Simulation summary

formula & system & method & remark & result \\
\hline
free-standing (101) slab of polar orthorhombic (Pca21) Hf0.5Zr0.5O2 with 8 cation layers & Ps along c, interleaved Hf and Zr atomic layers, double-sided NH3 adsorption, 3 per side per 37 Å² cell & r2SCAN+rVV10 & not checked against measurements; it may have no barrier to the lower form; only metastable & d_avg(NH2–cation) for 2-fold coordination at the negative polar surface 2.28 angstrom; mean net charge from Bader analysis of NH2 with 2 cation neighbours on the polarisation's negative face -0.62 e; average cation–NH3 bond length for 1-fold coordinated NH3 on the negative polar surface 2.36 angstrom; Bader charge averaged over NH3 species bonded to 1 cation at the surface with negative bound charge 0.04 e; average bond length d_avg of O coordinated to 2 metal atoms at the surface with negative polarization charge 1.99 angstrom; ⟨q_Bader⟩ of O bound to 2 cations at the P− face -1.27 e \\
a-InGaZnO (In:Ga:Zn = 2:1:3) & Ga atom (bonded to 4 O at 1.80 to 1.90 Å), quenched structure 5, no defects & HSE06 on r2SCAN geometries & such values missed their lab check; a learned potential made the glass & ⁷¹Ga quadrupolar coupling constant C_Q 19.7 MHz \\
free-standing (0001) La2O3 slab (hexagonal, P-3m1) comprising 6 cation layers & indexed on a 3.9 × 3.9 × 6.1 Å cell, 2×2 cell, bare, doped with 1 Si for La and 1 N for O per 53 Å² cell, dopants in the second cation layer & one-shot HSE06 on r2SCAN+rVV10 orbitals and geometries & the same calculation in r2SCAN+rVV10 missed its lab check & ΔE_seg of Si from the film centre (favourable if < 0) -0.109 eV per Si \\
a-InGaZnO (In:Ga:Zn = 4:1:1) & O atom (bonded to 2 In, 1 Ga and 1 Zn; 3.98 Å from the defect) at an O vacancy holding one H (charge -1; as H on metal; the missing O was bonded to 4 In; nearest metals In at 1.8 Å, In at 2.1 Å, In at 2.5 Å, In at 2.5 Å and Ga at 3.4 Å) & HSE06 on r2SCAN geometries & such values missed their lab check; a learned potential made the glass; it may ionize in a larger cell; metals trap two of the electrons, and in HSE06 such forms are almost never as stable as charge +1 & ¹⁷O quadrupolar coupling constant C_Q 3.54 MHz \\